With LAK, we obtain for monoclinic TlAg3Se2 (space group C2/m, #12) a volume of 26 Å³ per atom.
With r2SCAN, we obtain for a (110)-oriented tetragonal IrCu surface (space group P4/mmm, #123) (7.5 Å film) (remark: doubtful: it includes the strain energy of another functional's geometry) a surface energy of 2.3 J/m².
With LDA, we obtain for a sheet of SiC (space group P-6m2) (4 layers) a cleavage energy of 0.4 J/m².
Measurements on CoFe (Pm-3m) find a saturation moment per atom of 2.4 μB (nearly complete atomic order). With r2SCAN, we obtain for monoclinic CoFe (space group P2/c, #13) a net moment of 2.3 μB per atom.
Calculations on cubic Si7C (space group P-43m, #215) with PBE yield a density of states within about 0.4 eV of the Fermi level of 0.083 states/eV per atom and an energy of mixing from C and Si in the Fd-3m structure of 176.5 meV/atom.
With PBE0, we obtain for a Hg(Al) center (site 1 of 2) in rhombohedral ScInAl2S6 (space group R3, #146) (1 in 8) a calculated widest gap near the Fermi level of 2.465 eV, a net spin moment of the cell of 1 μB and a largest spin moment on one atom of 0.095 μB.
With PBE+D3(BJ), we obtain for a sheet of Hf2Sn2S3Se5 (space group Cm) (2 layers) a cleavage energy of 0.4 J/m².
Calculations on LiAg (space group R-3m) with PBE yield a density of states within about 0.2 eV of the Fermi level of 0.330 states/eV per atom and a mean Fermi velocity of 10.14 10⁵ m/s.
With PBE, we obtain for orthorhombic Ga2AlB2N5 (space group Imm2, #44) a calculated widest gap near the Fermi level of 2.923 eV and a calculated gap between filled and empty levels of 2.923 eV.
With PBEsol, we obtain for a (100)-oriented orthorhombic thorium digermanide surface (space group Cmmm, #65) (4.0 Å film) a work function of 4.7 eV.
Calculations on cubic Rb2MnHgF6 (space group Fm-3m, #225) with PBE yield an energy of formation of -2.3 eV per atom.
In the lab, AlN (P63mc) shows an ionisation energy of 9.5 eV (air-exposed epitaxial film, unchanged after sputter and anneal, synchrotron ARUPS). With LDA, we obtain for a (10-10)-oriented wurtzite aluminum nitride surface (space group P63mc, #186) (10.8 Å film) an ionization potential of 5.9 eV.